First-principles data

HSE06 on r2SCAN+rVV10 geometries run on Pca21-phase Hf₀.₅Zr₀.₅O₂ doped with 3.12% Y and 3.12% Gd (cation-site basis) and containing 1.56% compensating O vacancies (O-site basis), stress-free, one quasi-random Hf15Zr15YGdO63 cell, uniform polarization reversal with the polar and spacer layers swapping roles (remark: not checked against measurements) finished: switching barrier = 46.2 meV per formula unit
r2SCAN+rVV10 run on otherwise H-saturated Si(001)(2×1), reaction SiHCl3(g) → SiCl3* + H* (dissociative adsorption) at the two atoms of one dimer (bare Ge and bare Ge), 2.36 nm² cell finished: length of the new Si-Ge bond in the product = 2.37 Å, length of the new H-Ge bond in the product = 1.53 Å